DFT-r2SCAN gives Al_Co (next to 8 Co and 4 Ir) in Ir3Co5 [I4/mmm] (on 1 of 20 sublattice sites) a lattice parameter along the a axis of 5.276 Å, a lattice parameter c of 7.222 Å, a ⟨dNN⟩ (dopant site, 12-fold coordination) of 2.657 Å and a ΔV_atom/V_atom of 0.443 %.